{"compound": "orthorhombic U2O2Cl5", "space_group": "Cmmm, No. 65", "method": "DFT-PBEsol", "magnetic moment per atom [μB per atom]": 0.3}
{"compound": "trigonal Sn2AuCo9", "space_group": "P-3m1, No. 164", "method": "DFT-PBEsol", "magnetic moment per atom [μB per atom]": 1.0}
{"compound": "C6H23N3NiO7S", "space_group": "P-1", "method": "rMGGAC", "magnetic moment per atom [μB per atom]": 0.0}
{"compound": "hexagonal VMo3S8", "space_group": "P-6m2, No. 187", "system": "-1.5% equibiaxial strain in (0001)", "method": "rev-vdW-DF2+SOC", "magnetic moment per atom [μB per atom]": 0.0}